Relaxed structures from a DFT study of the reaction H2O* → OH* + H* on Rh(111) precovered with 1.9 acac per nm²

They can include metastable forms and reference structures, such as a clean host or a free molecule. Learned potentials proposed many of the starting structures, and made any amorphous part.

A slab (C15H21O6Rh100), relaxed in rev-vdW-DF2 with the first 50 atoms held:
142
Lattice="13.4753 0 0 -6.7377 11.67 0 0 0 25" pbc="T T F"
Rh 0 1.556 6
Rh 2.695 1.556 6
Rh 5.39 1.556 6
Rh 8.085 1.556 6
Rh 10.78 1.556 6
Rh -1.347 3.89 6
Rh 1.348 3.89 6
Rh 4.043 3.89 6
Rh 6.738 3.89 6
Rh 9.433 3.89 6
Rh -2.695 6.224 6
Rh 0 6.224 6
Rh 2.695 6.224 6
Rh 5.39 6.224 6
Rh 8.085 6.224 6
Rh -4.043 8.558 6
Rh -1.347 8.558 6
Rh 1.348 8.558 6
Rh 4.043 8.558 6
Rh 6.738 8.558 6
Rh -5.39 10.892 6
Rh -2.695 10.892 6
Rh 0 10.892 6
Rh 2.695 10.892 6
Rh 5.39 10.892 6
Rh 1.348 0.778 8.2
Rh 4.043 0.778 8.2
Rh 6.738 0.778 8.2
Rh 9.433 0.778 8.2
Rh 12.128 0.778 8.2
Rh 0 3.112 8.2
Rh 2.695 3.112 8.2
Rh 5.39 3.112 8.2
Rh 8.085 3.112 8.2
Rh 10.78 3.112 8.2
Rh -1.347 5.446 8.2
Rh 1.348 5.446 8.2
Rh 4.043 5.446 8.2
Rh 6.738 5.446 8.2
Rh 9.433 5.446 8.2
Rh -2.695 7.78 8.2
Rh 0 7.78 8.2
Rh 2.695 7.78 8.2
Rh 5.39 7.78 8.2
Rh 8.085 7.78 8.2
Rh -4.043 10.114 8.2
Rh -1.347 10.114 8.2
Rh 1.348 10.114 8.2
Rh 4.043 10.114 8.2
Rh 6.738 10.114 8.2
Rh 5.391 0 10.345
Rh -1.343 2.335 10.35
Rh -4.042 7.002 10.348
Rh -2.686 9.331 10.349
Rh 2.7 9.331 10.35
Rh 4.047 11.669 10.349
Rh 8.093 0.011 10.355
Rh 1.331 2.337 10.408
Rh 4.052 2.317 10.384
Rh 6.749 2.334 10.359
Rh 9.458 2.34 10.411
Rh 2.688 4.649 10.368
Rh 0.003 4.676 10.367
Rh 5.413 4.656 10.381
Rh 8.084 4.66 10.367
Rh 10.769 4.663 10.379
Rh -1.321 6.991 10.384
Rh 1.351 7.002 10.36
Rh 4.042 6.988 10.354
Rh 6.736 7.014 10.382
Rh 5.381 9.306 10.409
Rh 8.075 9.339 10.368
Rh 0.019 9.359 10.428
Rh -4.068 11.657 10.383
Rh 6.737 11.662 10.353
Rh 2.685 1.549 12.517
Rh -0.006 1.614 12.546
Rh -1.362 3.926 12.498
Rh 4.053 3.892 12.514
Rh -2.696 6.248 12.519
Rh 5.391 6.211 12.512
Rh 8.093 6.245 12.506
Rh -4.021 8.546 12.502
Rh -1.357 8.56 12.523
Rh -2.724 10.866 12.509
Rh 2.695 10.92 12.493
Rh 5.374 10.883 12.537
Rh 5.321 1.528 12.551
Rh 8.105 1.55 12.557
Rh 10.81 1.552 12.595
Rh 1.368 3.898 12.593
Rh 9.439 3.904 12.594
Rh 2.715 6.21 12.551
Rh 6.717 8.546 12.602
Rh 1.343 8.645 12.56
Rh 4.004 8.552 12.592
Rh -0.035 10.929 12.608
Rh 6.736 3.89 12.702
Rh 0.011 6.239 12.706
Rh -5.398 10.887 12.7
O 6.237 0.709 14.267
O 12.259 1.214 14.273
O 2.538 8.248 14.276
C 7.315 1.556 14.505
C 2.336 6.893 14.501
C 5.754 11.534 14.498
O 9.073 3.955 14.614
O 1.114 4.183 14.605
O 7.019 8.842 14.614
C -6.262 11.25 14.648
C 6.868 2.976 14.653
C 0.879 6.581 14.657
C 7.777 4.073 14.831
C 0.367 5.249 14.819
C -5.729 9.927 14.815
H 1.052 0.4 15.097
H 5.876 3.09 15.113
H 0.292 7.388 15.116
H -1.465 4.152 15.169
H 7.76 6.214 15.173
H -3.885 8.872 15.191
H 3.768 11.046 15.197
H 4.332 6.605 15.254
H 1.73 11.619 15.341
C 8.263 1.009 15.547
H 3.221 5.22 15.548
C 3.302 6.315 15.513
C 4.813 10.904 15.499
H 9.202 1.577 15.563
C -0.908 5.007 15.589
C 7.359 5.288 15.619
H -1.56 5.89 15.602
C -4.46 9.718 15.604
H 5.012 9.828 15.588
H -3.825 10.614 15.614
H 6.267 5.374 15.696
H 7.784 1.079 16.542
H 3.067 6.726 16.514
H 4.96 11.387 16.484
H -0.638 4.74 16.627
H 7.785 5.2 16.634
H -4.737 9.459 16.642
